| Compound | Symmetry | Functional | Remark | Mean atomic volume [Å³ per atom] |
|---|---|---|---|---|
| GeSi₃O₈ | P4̄ | rigid-ion Morse (force field) | doubtful | 18 |
| Ca₂TiNbO₆ | P4/mmm | SCAN | - | 12 |